Calculated properties

* Ba2HfSe2S2 [I4/mmm, no. 139]: r2SCAN+rVV10 compression modulus 60 GPa
* Y2ScGa2 [P4/mbm]: r²SCAN compression modulus 72 GPa
* Sr2(HF)2(HF2)2(PF6)F [P4_122, no. 91]: r²SCAN compression modulus 36 GPa
* Ag2MnFe2(PO4)3 [C2/c, no. 15]: r2SCAN+U compression modulus 129 GPa
* NiHf8Te6 [Pmmn]: r²SCAN compression modulus 66 GPa
* Sr2PdPt4Ge3 [P-4m2]: r²SCAN compression modulus 113 GPa
* Nb4Ir3Pt [P2/m, no. 10]: r²SCAN compression modulus 266 GPa
* Ca8P5Br [I-4, no. 82]: r²SCAN compression modulus 48 GPa